DFT results

Compound  Symmetry  Theory  Harmonic mean of the directional hole effective masses [m_0]
antimony phosphate (SbPO4)  P21/m  r2SCAN+D3(BJ)  0.919